Simulation summary

* CaMgSc<sub>2</sub>Zn<sub>4</sub> (space group #166), (10-10) slab, 4.1 Å thick: DFT (PBEsol) vacuum work function 3.3 eV
* MnPt<sub>5</sub>Ni<sub>6</sub> (space group #65), (010) slab, 16.8 Å thick: GAM net spin moment 0.8 μ_B/atom
* Ta<sub>3</sub>MoAsP<sub>3</sub> (space group #38), vanadium at the Mo position, 25% V doping: TASK mean density of states in a window of roughly ±0.4 eV centred on E<sub>F</sub> 0.291 states/eV per atom
* molybdenum diphosphide (MoP<sub>2</sub>) (space group #36), Ag at the Mo position, 25% Ag doping: HISS mean density of states in a window of roughly ±0.4 eV centred on E<sub>F</sub> 0.203 states/eV per atom
* HfPd2In (space group P4/mmm): BEEF-vdW mean density of states in a window of roughly ±0.4 eV centred on E<sub>F</sub> 0.508 states/eV per atom
* Ni<sub>2</sub>Au<sub>3</sub>CuSn<sub>6</sub> (space group #162), (11-20) slab, 3.6 Å thick: HSE12 (remark: doubtful: it includes the strain energy of another functional's geometry) surface energy 0.8 J/m2
* KRb3Cu2Au2Cl4Br8 (space group No. 115): r²SCANh (remark: doubtful: it includes the strain energy of another functional's geometry) energy of mixing ΔE<sub>mix</sub> (reference states: Rb<sub>2</sub>CuAuCl<sub>2</sub>Br<sub>4</sub> and K<sub>2</sub>CuAuCl<sub>2</sub>Br<sub>4</sub>, both in space group I4/mmm) 0.416 meV/atom
* Rb3AuI2 (space group I4/mmm), (100) surface, 5.1 Å film: hybrid DFT (HSE06) computed energy gap 3.6 eV
* RhClI<sub>2</sub> (space group #12), two-dimensional crystal, 2 monolayers: HSE06+D3 computed E<sub>g</sub>^dir 2.285 eV, orientationally averaged effective hole mass (harmonic average) 1.950 m_e
* ScPdIn5 (space group P4/mmm), neutral O interstitial, 28-atom cell: vdW-DF3-opt1 mean density of states in a window of roughly ±0.4 eV centred on E<sub>F</sub> 0.400 states/eV per atom
* Cd2ZnS2Te (space group Cm): DFT (r2SCAN) computed energy gap 1.0 eV
* Cd<sub>6</sub>SSe<sub>2</sub>Te<sub>3</sub> (space group #8), Ga at the Cd position (site 5 of 6), 1 out of 18: hybrid DFT (HSE06) (remark: doubtful: it includes the strain energy of another functional's geometry) substitutional energy 1.4 eV
* In<sub>5</sub>AlN<sub>2</sub>As<sub>4</sub> (space group #156), neutral N vacancy (4-fold site), 36-atom cell, chemical potentials of the pure elements: DFT (r2SCAN) E<sub>form</sub> -0.1 eV
* Mg<sub>2</sub>Zn<sub>5</sub>Te<sub>7</sub> (space group #44), neutral Zn vacancy (site 2 of 3), cell size N<sub>atoms</sub> = 28: hybrid DFT (HSE06) (remark: doubtful: the moment doesn't fit the electron count, so bands are partly filled on this k-mesh) computed width of the largest electronic gap close to E<sub>F</sub> 1.789 eV, computed gap between the highest occupied and lowest unoccupied levels 0.000 eV, total magnetic moment per cell 1.751 μ_B, largest local spin magnetic moment μ<sub>spin</sub> 0.379 μ_B
* CrZr2TaC4 (space group Cmmm), neutral Cr vacancy, 32-atom cell: hybrid DFT (HSE06) mean density of states in a window of roughly ±0.4 eV centred on E<sub>F</sub> 0.160 states/eV per atom, degree of spin polarisation around E<sub>F</sub> 35.08 %, total magnetic moment per cell 5.76 μ_B, largest local spin magnetic moment μ<sub>spin</sub> 2.650 μ_B
* Co<sub>3</sub>Ag<sub>2</sub>Cu<sub>2</sub> (space group #160): DFT (PBEsol) net spin moment 0.7 μ_B/atom
* Ti2NbSi2 (space group P4/mbm), Sc substituting for Ti, 1 in 12: DFT (r2SCAN) mean density of states in a window of roughly ±0.4 eV centred on E<sub>F</sub> 0.519 states/eV per atom
* Mg2Zn3SSe4 (space group R3m), (11-20) surface, 8.0 Å film: EV93 E<sub>vac</sub> − E<sub>CBM</sub> 2.9 eV
* Nb2Mo (space group I4/mmm), (100) surface, 8.0 Å film: SG4 computed energy gap 0.0 eV
* TiSn<sub>3</sub>SSe<sub>7</sub> (space group #156), N at the Se position (site 4 of 7), 1 out of 28: hybrid DFT (HSE06) computed width of the largest electronic gap close to E<sub>F</sub> 0.639 eV, computed gap between the highest occupied and lowest unoccupied levels 0.639 eV, total magnetic moment per cell 1 μ_B, largest local spin magnetic moment μ<sub>spin</sub> 0.781 μ_B
* Ni<sub>3</sub>CuAl<sub>4</sub> (space group #229), neutral O in an interstitial position, cell size N<sub>atoms</sub> = 32: DFT (LDA) mean density of states in a window of roughly ±0.4 eV centred on E<sub>F</sub> 0.320 states/eV per atom
* NaLuSe<sub>2</sub> (space group #166), (10-10) slab, 10.4 Å thick: DFT (PBEsol) computed energy gap 0.0 eV
* PtNi<sub>3</sub> (space group #166), (10-10) slab, 5.3 Å thick: DFT (r2SCAN) mean density of states in a window of roughly ±0.2 eV centred on E<sub>F</sub> 0.863 states/eV per atom, degree of spin polarisation around E<sub>F</sub> -61.78 %, largest local spin magnetic moment μ<sub>spin</sub> 1.120 μ_B
* gallium monophosphide (GaP) (space group #136), Se at the P position, 1 out of 16: DFT (LDA) (remark: doubtful: it includes the strain energy of another functional's geometry) substitutional energy 0.5 eV